Simulation summary

Crystal & Space group & Case & Method & Remark & Impurity–vacancy binding energy (positive if attractive) [eV] \\
\hline
IrSi & #62 & Cr diffusing by the vacancy mechanism, at an Ir lattice site with a paired Ir vacancy, cell axes ordered b < a < c & r²SCAN & not checked against measurements & 0.18 \\